{"compound": "K₃Na₃BiSb (potassium sodium bismuth antimonide)", "space_group": "Cm, No. 8", "method": "WC", "remark": "doubtful: it includes the strain energy of another functional's geometry", "energy of mixing from K3Na3Bi2 and K3Na3Sb2 in the P3m1 structure [meV/atom]": 0.763}
{"compound": "K₆Na₆BiSb₃ (potassium sodium bismuth antimonide)", "space_group": "Cm, No. 8", "method": "SG4", "remark": "doubtful: it includes the strain energy of another functional's geometry", "energy of mixing from K3Na3Bi2 and K3Na3Sb2 in the P3m1 structure [meV/atom]": -0.167}